HfVW [P3m1, #156], constrained to the TiVW lattice
functional: WC
DOS within ~0.2 eV of E_F: 1.110 states/eV per atom
Fermi-surface average of v_F: 3.316 10⁵ m/s